ZrMoCS (P-6m2), P-6m2 order with 0% unlike pairs
functional: PBE
remark: doubtful: it includes the strain energy of another functional's geometry
E − E(P-6m2 order, 100% unlike pairs): 33.84 meV atom⁻¹